Computed values

Cu2NCl (space group P-6m2, hexagonal) / PBEsol / density 4.747 g/cm³ / mean distance to the nearest neighbour 2.006 Å / lattice constant a 3.405 Å / lattice constant c 18.45 Å / mean distance from the Cl site to its first shell of neighbours 2.113 Å
hcp Ru / r²SCAN / density 12.39 g/cm³ / mean distance to the nearest neighbour 2.644 Å / lattice constant a 2.709 Å / lattice constant c 4.265 Å / shortest distance from Ru to another atom 2.644 Å [expt.: density = 12.2 g/cm³ (at STP), a = 2.706 Å (close-packed hexagonal, 298 K)]
Zr3WSe6 (space group R-3, rhombohedral) / r²SCAN / density 6.976 g/cm³ / mean distance to the nearest neighbour 2.634 Å / lattice constant a 6.569 Å / lattice constant c 17.80 Å / mean distance from the W site to its 6 nearest neighbours 2.599 Å
C4H7N3S2 (space group P2_1/c, monoclinic) / HSE06+D3 / density 1.543 g/cm³ / mean distance to the nearest neighbour 1.222 Å / lattice constant a 5.846 Å / lattice constant b 8.571 Å / lattice constant c 13.86 Å / β of the conventional cell 90.82 °
Bi2Ge3S3Te3 (space group R3m, rhombohedral) / r2SCAN+rVV10 / density 6.363 g/cm³ / mean distance to the nearest neighbour 2.770 Å / lattice constant a 4.028 Å / lattice constant c 62.13 Å / mean distance from the Bi site to its first shell of neighbours 3.007 Å
Ni8PdAu3 (space group P-6m2, hexagonal) / r²SCAN / density 12.34 g/cm³ / mean distance to the nearest neighbour 2.465 Å / lattice constant a 4.236 Å / lattice constant c 10.10 Å / mean distance from the Pd site to its 11 nearest neighbours 2.620 Å
SrLa2SnO6 (space group R3, rhombohedral), R3 configuration, 40% heteroatomic pairs / HSE06 (remark: doubtful: a label or description may not fit the structure that was computed) / density 6.186 g/cm³ / mean distance to the nearest neighbour 2.180 Å / lattice constant a 6.020 Å / lattice constant c 29.77 Å
Ni2CuSn (space group P4/mmm) / r²SCAN / density 9.580 g/cm³ / mean distance to the nearest neighbour 2.618 Å / lattice constant a 3.793 Å / lattice constant c 3.609 Å / shortest distance from Sn to another atom 2.618 Å
Zr8Ir5RhFe2 (space group Cm, monoclinic) / PBEsol / density 11.39 g/cm³ / mean distance to the nearest neighbour 2.599 Å / lattice constant a 10.60 Å / lattice constant b 8.766 Å / lattice constant c 7.918 Å / β of the conventional cell 131.0 °
Sc2CuO4 (space group I4/mmm, tetragonal) / PBEsol / density 4.939 g/cm³ / mean distance to the nearest neighbour 1.994 Å / lattice constant a 3.684 Å / lattice constant c 10.77 Å / mean distance from the Sc site to its 8 nearest neighbours 2.297 Å
ZrPd3Si5 (space group Imm2, orthorhombic) / r²SCAN / density 5.963 g/cm³ / mean distance to the nearest neighbour 2.502 Å / lattice constant a 4.107 Å / lattice constant b 12.48 Å / lattice constant c 5.985 Å / mean distance from the Zr site to its 10 nearest neighbours 2.831 Å
SrFe2O4 (space group Imma, orthorhombic) / HSE06 / density 4.916 g/cm³ / lattice constant a 6.286 Å / lattice constant b 6.371 Å / mean distance from the Sr site to its 6 nearest neighbours 2.371 Å
Mg5Hf3 (space group I4/mmm, tetragonal) / r²SCAN / density 6.311 g/cm³ / mean distance to the nearest neighbour 3.077 Å / lattice constant a 4.359 Å / lattice constant c 18.19 Å / mean distance from the Hf site to its first shell of neighbours 3.268 Å
WOBr2I2 (space group P-1, triclinic), P-1 configuration, 57% heteroatomic pairs / r2SCAN+rVV10 / density 5.870 g/cm³ / mean distance to the nearest neighbour 2.352 Å / lattice constant a 7.007 Å / lattice constant b 7.082 Å / lattice constant c 7.565 Å
AlCrRh4Ga2 (space group P4/mmm) / r²SCAN / density 9.691 g/cm³ / mean distance to the nearest neighbour 2.589 Å / lattice constant a 4.238 Å / lattice constant c 6.012 Å / mean distance from the Al site to its 8 nearest neighbours 2.580 Å
Cs2Mg2Zn6As3P3 (space group C2), C2 order with 67% unlike pairs / HSE06 / density 4.521 g/cm³ / mean distance to the nearest neighbour 2.632 Å / lattice constant a 8.328 Å / lattice constant b 21.25 Å / lattice constant c 5.950 Å / β of the conventional cell 134.4 °